Simulation summary

| Compound | Symmetry | System | Method | Remark | Result |
|---|---|---|---|---|---|
| NiPt2W | - | (100) thin film, thickness ≈ 10 Å, indexed as {110} in the underlying tetragonal cell, Co substituted for the outermost Ni | PBEsol+DMFT | - | largest lasting moment of a d shell in the paramagnet 0.761 μB; largest instantaneous moment of a d shell 1.609 μB; mass enhancement of the quasiparticles 1.481 |
| TbRbS2 | R-3m | neutral Tb vacancy (VTb), 28-atom simulation cell, with respect to the elemental phases | MACE-MPA-0 (machine-learned potential) | - | formation energy 9.09 eV |
| MoWNbTa | F-43m | neutral W-on-Mo antisite (WMo), 32-atom simulation cell, with respect to the elemental phases | DFT (PBEsol) | - | formation energy 0.16 eV |
| Au2Pt(11-20) surface | P-3m1 | film 7.1 angstroms in thickness | r2SCAN meta-GGA | - | density of states within about 0.2 eV of the Fermi level 0.508 states/eV per atom |
| ordered Mg0.375Zn0.625S | P3m1 | neutral Zn vacancy (VZn) (site 3 of 5), simulation box of 48 atoms | r2SCAN meta-GGA | - | mean outward shift of the defect site's first shell of neighbours 0.029 Å; largest shift of a host atom 0.087 Å |
| Al5Rh2 | P6_3/mmc | Ga dopant on an Al site (GaAl) (next to 6 Al and 6 Rh), substituted fraction x = 1/20 | optB88-vdW | - | density of states within about 0.4 eV of the Fermi level 0.182 states/eV per atom |
| MgSbSe2I | C2/m | - | DFT (PBEsol) | - | calculated smallest direct gap 1.386 eV |
| Al3Cu2NiZr3 | P-62m | - | DFT (PBEsol) | - | density of states within about 0.4 eV of the Fermi level 0.593 states/eV per atom |
| GaCuTi4N2 | P-6m2 | - | PET-OMat-S (machine-learned potential) | - | lowest optical phonon at the zone centre (negative if imaginary) 81.88 cm⁻¹ |
| Bi2Ni2TiMg | I-42d | - | HSE06 hybrid DFT | - | formation energy -0.40 eV per atom |
| VMo3S4Te4 | Pm | - | BEEF-vdW | - | density of states within about 0.4 eV of the Fermi level 0.372 states/eV per atom |
| bismuth tetratitanate | C2/m | In dopant on a Ti site (InTi) (site 2 of 2), substituted fraction x = 1/8 | DFT (PBEsol) | - | lattice constant a 14.81 Å; lattice constant b 3.776 Å; lattice constant c 10.03 Å; mean distance from the doped site to its 6 nearest neighbours 2.142 Å; change in volume per atom 2.608 % |
| wurtzite beryllium selenide | - | - | DFT (PBEsol) | - | median energy of the optical transitions 6.376 eV |
| Ru7Mo3Nb4 | P2/m | W dopant on a Mo site (WMo) (8-fold site), substituted fraction x = 1/6 | WC | - | density of states within about 0.4 eV of the Fermi level 0.692 states/eV per atom |
| EuBrI | Pnma | neutral Br vacancy (VBr), simulation box of 24 atoms | HISS | doubtful | calculated widest gap near the Fermi level 2.668 eV |
| GaHgTeI | P3m1 | 2D sheet, 1 ML | mBEEF | doubtful | ionization energy 5.90 eV |
| CrCu2Se4 | I-42m | 2D sheet, 1 ML | HSE06 hybrid DFT | - | calculated smallest direct gap 1.355 eV |
| BiSO3F | P21/m | - | HSE12+SOC | - | calculated band gap 3.72 eV |
| Pt2YMg(110) surface | Fm-3m | film 9.4 angstroms in thickness | DFT (PBEsol) | - | density of states within about 0.2 eV of the Fermi level 0.464 states/eV per atom |
| CdSrCs2Cl6 | Fm-3m | neutral Sr vacancy (VSr), simulation box of 40 atoms | r2SCAN0 | - | calculated widest gap near the Fermi level 5.341 eV; net spin moment of the cell 2 μB; largest spin moment on one atom 0.193 μB |
| ZnAu2Mg4 | R-3m | neutral Au vacancy (VAu), 28-atom simulation cell, with respect to the elemental phases | DFT (PBEsol) | - | formation energy 2.00 eV |
| Sc2Si3 | Fdd2 | Ta dopant on a Sc site (TaSc), substituted fraction x = 1/12 | r2SCAN+SOC | doubtful: it includes the strain energy of another functional's geometry | substitution energy 1.17 eV |
| K2Rb2OBr2 | I4/mmm | - | DFT (PBEsol) | - | electron effective mass 0.36 electron masses |
| InIr4Ti3 | P4/mmm | Hg dopant on an In site (HgIn), substituted fraction x = 1/4 | r2SCAN+SOC | - | substitution energy 0.89 eV |
| AuYSi(10-10) surface | P-62m | film 18.0 angstroms in thickness | TM | - | work function 2.99 eV |
| SnNb2Ti(110) surface | F-43m | film 7.0 angstroms in thickness | DFT (PBEsol) | - | surface energy 1.93 J/m² |
| ScMnRuSi2 | I-4m2 | - | HISS | - | density of states within about 0.4 eV of the Fermi level 0.276 states/eV per atom; spin polarisation near the Fermi level 0.25 %; largest spin moment on one atom 3.734 μB |
| Ag2InBSe4 | I-4 | Tl substituting for In, 1 in 4 | HSE06 hybrid DFT | - | lattice constant a 5.941 Å; lattice constant c 10.73 Å; mean distance from the doped site to its 4 nearest neighbours 2.675 Å; change in volume per atom 0.534 % |
| layered lithium niobite | - | - | DFT-LDA | - | calculated widest gap near the Fermi level 1.611 eV; calculated gap between filled and empty levels 1.611 eV |
| SnCdRb2Cl6(10-10) surface | R-3 | film 8.7 angstroms in thickness | r2SCAN meta-GGA | - | calculated band gap 3.39 eV |
| Cd2Mg2S3Se | Cmmm | neutral S vacancy (VS) (next to 4 Cd and 2 Mg), 32-atom simulation cell, with respect to the elemental phases | DFT (PBEsol) | - | formation energy 2.41 eV |
| Sn2ZnNiPt2La3(010) surface | Amm2 | film 12.9 angstroms in thickness | DFT (PBEsol) | - | surface energy 1.12 J/m² |